crystal	space group	theory	ΔH_mix relative to NbRu2Li (Fm-3m) and NbRu2In (Fm-3m) [meV atom⁻¹]
Nb2Ru4LiIn	P4/mmm	RPA@r2SCAN	29.03